First-principles data

Crystal  Space group  Theory  Energy of mixing from TiPtSn and TiPtSi in the F-43m structure [meV/atom]
ordered TiPtSn0.5Si0.5  P-4m2  RPA@r2SCAN  23.06